DFT results

mTASK run on tetragonal Zn₃SSe₂ (I4̄m2) finished: computed smallest direct gap = 3.300 eV
HSE06 run on tetragonal SrCa₂Au₃ (P4/mmm) (remark: without LO-TO splitting) finished: top optical phonon = 186 cm-1
PBEsol run on CdHg3S3Se (R3m) finished: lowest optical phonon at the zone centre (negative if imaginary) = 19.95 cm⁻¹, mean lattice thermal conductivity at 300 K = 0.979 W/(m K), lattice thermal conductivity across the c axis at 300 K = 1.151 W/(m K), mean lattice thermal conductivity at 300 K with a single isotope of each element = 0.987 W/(m K)
PBEsol run on monoclinic Mg₂BeHg₃Se₃Te₃ (Cm) finished: elastic Debye temperature = 173.5 K
PBEsol run on HfTi2N (Cmmm) finished: density of states within about 0.2 eV of the Fermi level = 0.415 states/eV per atom, mean Fermi velocity = 3.725 10⁵ m/s, shear modulus (Hill average) = 97.62 GPa, Young's modulus (Hill average) = 242.6 GPa, Poisson's ratio (Hill average) = 0.243, longitudinal speed of sound in a polycrystal = 5.889 km/s
PBEsol0 run on LiSeO3F (C2/m), on the lattice of LiSO3F finished: computed smallest direct gap = 6.610 eV
PBEsol run on tetragonal AlBAs₂ (P4̄m2), +1.5% biaxial strain parallel to (001) finished: lowest optical phonon at the zone centre (negative if imaginary) = 73.53 cm⁻¹
PBEsol run on tetragonal ZnCoB (P4/nmm) finished: lowest optical phonon at the zone centre (negative if imaginary) = 116.2 cm⁻¹, resistivity from phonons at 300 K (in the basal plane) = 12.35 μΩ cm, resistivity from phonons at 300 K (along c) = 21.26 μΩ cm, electron-phonon coupling constant λ = 0.230, electrons' mean free path at 300 K = 13.44 nm
HSE06+D3(BJ) run on Ga2Se2S (Cm) finished: hole mass (harmonic mean over directions) = 0.516 m_e, highest zone-centre vibration of the computed cell = 366.5 cm⁻¹, energy of mixing from Ga2S3 and Ga2Se3 in the Cmc21 structure = 12.47 meV/atom
optB88-vdW run on tetragonal Ag₂CdI₄ (silver cadmium iodide) (P4̄2m) finished: hole mass (harmonic mean over directions) = 0.641 m_e, shear modulus (Hill average) = 5.06 GPa, Young's modulus (Hill average) = 13.91 GPa, elastic constant C11 = 21.17 GPa, elastic constant C12 = 14.61 GPa
LDA run on tetragonal Ca₂IrH₅ (I4mm) finished: computed band gap = 0.74 eV
r2SCAN run on tetragonal Na₂InAlSe₄ (I4̄) finished: lowest optical phonon at the zone centre (negative if imaginary) = 56.66 cm⁻¹
AM05 run on rhombohedral HgBe₃S₃Se (R3m), under uniaxial strain of +1% in the [112̄0] direction finished: computed band gap = 1.30 eV
PBEsol run on BaSr3H4P4 (Imm2) finished: lowest optical phonon at the zone centre (negative if imaginary) = -393.1 cm⁻¹
r2SCAN run on tetragonal VTa₂W₃ (P4/mmm) finished: density of states within about 0.2 eV of the Fermi level = 0.787 states/eV per atom, Drude plasma energy (mean over directions) = 7.345 eV, Drude plasma energy (in the basal plane) = 7.628 eV, Drude plasma energy (along c) = 6.744 eV, resistivity times mean free path, ρλ (mean over directions) = 6.670 10⁻¹⁶ Ω m², resistivity times mean free path, ρλ (in the basal plane) = 6.133 10⁻¹⁶ Ω m²
PBEsol run on tetragonal PtPd₂Cd (P4/mmm) (remark: without LO-TO splitting) finished: top optical phonon = 207 cm-1